Calculated properties

crystal  symmetry  case  method  remark  result
monoclinic Ti2PdNiSi4  Pm, No. 6  -  rev-vdW-DF2  -  density of states within about 0.2 eV of the Fermi level 0.411 states/eV per atom
triclinic C18H12N4  P-1, No. 2  -1.5% (001) biaxial strain  vdW-DF2  doubtful  mean electron effective mass 1.69 m_e
Mo3InO9  P6mm  -  DFT-PBEsol  -  density of states within about 0.4 eV of the Fermi level 0.333 states/eV per atom; spin polarisation near the Fermi level 11.28 %; largest spin moment on one atom 0.167 μB
tetragonal CFN  I4mm, No. 107  -  rVV10  -  mean electron effective mass 0.79 m_e